DD-RSH-CAM run on rutile SnO2, C_O (remark: this charge state isn't settled) finished: distance from the C atom to its nearest neighbour, Sn (charge -1) = 2.08 Å, displacement of the C atom from the lattice site (charge -1) = 0.04 Å